With DFT (r2SCAN), we obtain for CaCs2SiO4 in Cmc2_1 a density of 4.00 g/cm³ and a cohesive energy of 5.08 eV/atom.

With r2SCAN+rVV10, we obtain for Ba3NbSbAs2O in Pnma a density of 4.93 g/cm³, an energy above competing phases of 62 meV/atom and a cohesive energy of 4.74 eV/atom.

With DFT (r2SCAN), we obtain for ThBeGe in P63/mmc a density of 8.87 g/cm³, an energy above competing phases of -83 meV/atom, a cohesive energy of 5.25 eV/atom and a states at Fermi level of 0.18 per eV per atom.

With DFT (PBEsol), we obtain for Cs2PdH2 in I4/mmm a density of 4.88 g/cm³.